Computed values

Q: What does MACE-MPA-0+D3(BJ) (machine-learned potential) give for AlB3N3P in Cm, No. 8?
A: The shear modulus (Hill average) is 45.95 GPa, the Young's modulus (Hill average) is 118.3 GPa and the Poisson's ratio (Hill average) is 0.287.

Task: estimate the PBE+D3(BJ) result for ordered In0.5Ga0.5Te in P-6m2, No. 187.
Answer: shear modulus (Hill average) 15.16 GPa, Young's modulus (Hill average) 37.85 GPa, elastic constant C11 60.05 GPa, elastic constant C12 18.12 GPa and elastic constant C13 11.88 GPa

Q: What does SevenNet-0 (machine-learned potential) give for ZrTaGe2Si2 in C2, No. 5?
A: The shear modulus (Hill average) is 51.60 GPa, the Young's modulus (Hill average) is 138.1 GPa, the Poisson's ratio (Hill average) is 0.338, the longitudinal speed of sound in a polycrystal is 5.139 km/s, the transverse speed of sound in a polycrystal is 2.544 km/s and the elastic Debye temperature is 334.4 K.

Q: What does MACE-MPA-0 (machine-learned potential) give for ordered Ga0.5Al0.5P in P-4m2, No. 115 (with the lattice vectors of GaAlAs2)?
A: The shear modulus (Hill average) is 39.69 GPa, the Young's modulus (Hill average) is 94.30 GPa, the elastic constant C11 is 108.9 GPa, the elastic constant C12 is 12.49 GPa, the elastic constant C13 is 29.62 GPa and the elastic constant C33 is 92.14 GPa.

Q: What does PET-OMat-S (machine-learned potential) give for FeF2 in P42/mnm?
A: The shear modulus (Hill average) is 33.15 GPa, the Young's modulus (Hill average) is 88.90 GPa, the Poisson's ratio (Hill average) is 0.341, the longitudinal speed of sound in a polycrystal is 5.815 km/s, the transverse speed of sound in a polycrystal is 2.858 km/s and the elastic Debye temperature is 408.5 K.
Experimentally, it has a Debye temperature of 298 K (powder, bulk sample, from Mössbauer data, Mössbauer spectroscopy).

Q: What does PBE+D4 give for NaBaIn3P4 in P-43m, No. 215 (remark: doubtful)?
A: The shear modulus (Hill average) is 3.41 GPa, the Young's modulus (Hill average) is 9.97 GPa, the elastic constant C11 is 59.80 GPa, the elastic constant C12 is 35.04 GPa, the elastic constant C44 is 0.85 GPa and the Poisson's ratio (Hill average) is 0.462.

Q: What does PET-OMAD-S (machine-learned potential) give for Al6PAs4Sb in R3, No. 146?
A: The shear modulus (Hill average) is 34.85 GPa, the Young's modulus (Hill average) is 89.00 GPa, the elastic constant C11 is 117.1 GPa, the elastic constant C12 is 48.13 GPa, the elastic constant C13 is 32.98 GPa and the elastic constant C33 is 135.4 GPa.

Q: What does MACE-MPA-0 (machine-learned potential) give for TiMoH in Cm, No. 8?
A: The shear modulus (Hill average) is 62.27 GPa and the Young's modulus (Hill average) is 168.1 GPa.

Q: What does MACE-MPA-0 (machine-learned potential) give for Sn3N4 in I-43d, No. 220?
A: The shear modulus (Hill average) is 39.66 GPa, the Young's modulus (Hill average) is 106.4 GPa, the elastic constant C11 is 136.1 GPa, the elastic constant C12 is 98.94 GPa and the elastic constant C44 is 65.48 GPa.
In experiments on Sn3N4 (γ, spinel, Fd-3m), the shear modulus is 64 GPa (nanoindentation).

Q: What does PBEsol give for TiO2 in P4_2/mnm, No. 136 (with the lattice vectors of ZrO2)?
A: The shear modulus (Hill average) is 55.40 GPa, the Young's modulus (Hill average) is 121.1 GPa, the elastic constant C11 is 90.06 GPa, the elastic constant C12 is -16.59 GPa and the elastic constant C13 is 66.03 GPa.
Measurements on unstrained TiO2 (phase not stated) find a shear modulus of 113 GPa (polycrystal, 298 K). Measurements on unstrained TiO2 (rutile, P42/mnm) find a Young's modulus of 283 GPa (ceramic).

Task: estimate the Stillinger-Weber (force field) result for CdHg2ZnTe4 in Pmm2, No. 25.
Answer: shear modulus (Hill average) 16.98 GPa, Young's modulus (Hill average) 45.23 GPa, Poisson's ratio (Hill average) 0.332, longitudinal speed of sound in a polycrystal 3.105 km/s, transverse speed of sound in a polycrystal 1.559 km/s and elastic Debye temperature 163.3 K

Task: estimate the PET-OMat-S (machine-learned potential) result for CaAu2Cd in Fm-3m.
Answer: shear modulus (Hill average) 15.99 GPa, Young's modulus (Hill average) 44.15 GPa, elastic constant C11 73.73 GPa, elastic constant C12 55.59 GPa, elastic constant C44 23.37 GPa and Poisson's ratio (Hill average) 0.381

Task: estimate the SevenNet-0 (machine-learned potential) result for In5N2Sb3 in I-4m2, No. 119 (remark: doubtful: it relaxed to a cell whose proportions differ from the given one's by over 8%).
Answer: shear modulus (Hill average) 3.60 GPa, Young's modulus (Hill average) 10.57 GPa, elastic constant C11 57.50 GPa, elastic constant C12 55.36 GPa, elastic constant C13 52.51 GPa and elastic constant C33 62.46 GPa

Task: estimate the PET-OMAD-S (machine-learned potential) result for Y2Sc3N5 in R-3m, No. 166.
Answer: shear modulus (Hill average) 139.8 GPa, Young's modulus (Hill average) 334.2 GPa, elastic constant C11 364.8 GPa, elastic constant C12 94.48 GPa, elastic constant C13 87.71 GPa and elastic constant C33 374.1 GPa

Task: estimate the PBEsol result for 2H-ZnSe (starting prototype: wurtzite).
Answer: shear modulus (Hill average) 28.11 GPa, Young's modulus (Hill average) 73.78 GPa, elastic constant C11 105.8 GPa, elastic constant C12 50.57 GPa and elastic constant C13 38.28 GPa
In experiments on ZnSe (F-43m), the shear modulus is 29.1 GPa. In experiments on ZnSe (zincblende, F-43m), the Young's modulus is 67 GPa.

Q: What does SevenNet-0 (machine-learned potential) give for RhAgCuIn in Pmmm, No. 47?
A: The shear modulus (Hill average) is 29.87 GPa, the Young's modulus (Hill average) is 83.02 GPa, the Poisson's ratio (Hill average) is 0.390, the longitudinal speed of sound in a polycrystal is 4.074 km/s, the transverse speed of sound in a polycrystal is 1.732 km/s and the elastic Debye temperature is 230.3 K.

Task: estimate the LDA result for CaSrSn2O6 in P4/mmm, No. 123.
Answer: shear modulus (Hill average) 93.26 GPa, Young's modulus (Hill average) 237.5 GPa, elastic constant C11 343.6 GPa, elastic constant C12 91.83 GPa and elastic constant C13 88.97 GPa

Task: estimate the r²SCAN+rVV10 result for CdCl2-type NiCl2.
Answer: shear modulus (Hill average) 18.19 GPa, Young's modulus (Hill average) 45.81 GPa, elastic constant C11 107.5 GPa, elastic constant C12 29.72 GPa, elastic constant C13 9.88 GPa and elastic constant C33 30.46 GPa

Task: estimate the PET-OMat-S (machine-learned potential) result for FeCo2Pt4 in R-3m, No. 166.
Answer: shear modulus (Hill average) 87.72 GPa, Young's modulus (Hill average) 229.3 GPa, elastic constant C11 349.6 GPa, elastic constant C12 140.5 GPa, elastic constant C13 117.4 GPa and elastic constant C33 333.6 GPa

Task: estimate the PET-MAD-S 1.6+D3(BJ) (machine-learned potential) result for Cd4Mg2S5Te in P3m1.
Answer: shear modulus (Hill average) 16.49 GPa, Young's modulus (Hill average) 45.07 GPa, elastic constant C11 83.63 GPa, elastic constant C12 45.49 GPa, elastic constant C13 39.08 GPa and elastic constant C33 92.76 GPa

Q: What does EAM (force field) give for CoNi2Pd in P3m1, No. 156?
A: The shear modulus (Hill average) is 55.54 GPa, the Young's modulus (Hill average) is 148.5 GPa, the elastic constant C11 is 245.0 GPa, the elastic constant C12 is 134.3 GPa, the elastic constant C13 is 91.99 GPa and the elastic constant C33 is 245.4 GPa.

Task: estimate the MACE-MPA-0 (machine-learned potential) result for PbZrO2Se in P4/mmm, No. 123 (with the lattice vectors of BaZrO2Se).
Answer: shear modulus (Hill average) 40.12 GPa, Young's modulus (Hill average) 104.9 GPa, elastic constant C11 176.5 GPa, elastic constant C12 77.20 GPa, elastic constant C13 36.77 GPa and elastic constant C33 165.8 GPa

Q: What does PET-MAD-S 1.6 (machine-learned potential) give for WV3As4 in P-3m1, No. 164?
A: The shear modulus (Hill average) is 102.9 GPa, the Young's modulus (Hill average) is 254.7 GPa, the elastic constant C11 is 233.7 GPa, the elastic constant C12 is 92.78 GPa, the elastic constant C13 is 126.0 GPa and the elastic constant C33 is 331.9 GPa.

Task: estimate the PET-OMat-S (machine-learned potential) result for ordered Ta0.2Nb0.8P in Amm2, No. 38.
Answer: shear modulus (Hill average) 118.8 GPa, Young's modulus (Hill average) 294.4 GPa, Poisson's ratio (Hill average) 0.239, longitudinal speed of sound in a polycrystal 6.905 km/s, transverse speed of sound in a polycrystal 4.042 km/s and elastic Debye temperature 527.8 K